| Crystal | Symmetry | System | Theory | WF [eV] |
|---|---|---|---|---|
| MgAg2In | Fm-3m | (110) surface, ending in MgAg2In over MgAg2In | DFT (r2SCAN) | 4.29 |